First-principles data

orthorhombic Ba₇Al₄Ge₉ (barium aluminum germanide) in Fmm2 | mBEEF | density of electronic states g(E) within roughly 0.4 eV on either side of the Fermi level: 0.295 states/eV per atom